Crystal  Theory  Result
GaP/Al0.9375Ga0.0625P on Al0.9375Ga0.0625P(001)  HSE06 + spin-orbit coupling  CBO (Al0.9375Ga0.0625P relative to GaP) -0.497 eV; VBO (GaP relative to Al0.9375Ga0.0625P) 0.593 eV; theoretical bandgap of GaP 2.152 eV; theoretical bandgap of Al0.9375Ga0.0625P 2.248 eV
Al0.4375Ga0.5625P/Al0.25Ga0.75P on Al0.125Ga0.875P(110)  HSE06 + spin-orbit coupling  CBO (Al0.25Ga0.75P relative to Al0.4375Ga0.5625P) 0.124 eV; VBO (Al0.4375Ga0.5625P relative to Al0.25Ga0.75P) -0.105 eV; theoretical bandgap of Al0.4375Ga0.5625P 2.211 eV; theoretical bandgap of Al0.25Ga0.75P 2.230 eV
In0.125Ga0.875As0.5P0.5/GaP on GaP(001)  HSE06 + spin-orbit coupling  CBO (GaP relative to In0.125Ga0.875As0.5P0.5) 0.047 eV; VBO (In0.125Ga0.875As0.5P0.5 relative to GaP) 0.467 eV; theoretical bandgap of In0.125Ga0.875As0.5P0.5 1.705 eV; theoretical bandgap of GaP 2.218 eV
Zn0.3125Cd0.625Mg0.0625S/Cd0.5Mg0.5S heterostructure, (001) orientation, at the in-plane lattice constant of GaAs  HSE06 + spin-orbit coupling  CBO (Cd0.5Mg0.5S relative to Zn0.3125Cd0.625Mg0.0625S) 0.302 eV; VBO (Zn0.3125Cd0.625Mg0.0625S relative to Cd0.5Mg0.5S) 0.339 eV; theoretical bandgap of Zn0.3125Cd0.625Mg0.0625S 2.485 eV; theoretical bandgap of Cd0.5Mg0.5S 3.126 eV
In0.5Ga0.5As0.5P0.5/AlAs0.75P0.25 on GaAs(001)  HSE06 + spin-orbit coupling  CBO (AlAs0.75P0.25 relative to In0.5Ga0.5As0.5P0.5) 0.090 eV; VBO (In0.5Ga0.5As0.5P0.5 relative to AlAs0.75P0.25) 0.531 eV; theoretical bandgap of In0.5Ga0.5As0.5P0.5 1.320 eV; theoretical bandgap of AlAs0.75P0.25 1.941 eV
GaAs0.875P0.125/GaAs0.5P0.5 on GaAs(001)  HSE06 + spin-orbit coupling  CBO (GaAs0.5P0.5 relative to GaAs0.875P0.125) 0.221 eV; VBO (GaAs0.875P0.125 relative to GaAs0.5P0.5) 0.112 eV; theoretical bandgap of GaAs0.875P0.125 1.401 eV; theoretical bandgap of GaAs0.5P0.5 1.734 eV
CdTe/MgTe heterostructure, (001) orientation, at the in-plane lattice constant of MgTe  HSE06 + spin-orbit coupling  CBO (MgTe relative to CdTe) 1.014 eV; VBO (CdTe relative to MgTe) 0.731 eV; theoretical bandgap of CdTe 1.258 eV; theoretical bandgap of MgTe 3.003 eV
Al0.75Ga0.25P/GaP heterostructure, (001) orientation, at the in-plane lattice constant of GaP  HSE06 + spin-orbit coupling  CBO (GaP relative to Al0.75Ga0.25P) 0.454 eV; VBO (Al0.75Ga0.25P relative to GaP) -0.442 eV; theoretical bandgap of Al0.75Ga0.25P 2.206 eV; theoretical bandgap of GaP 2.218 eV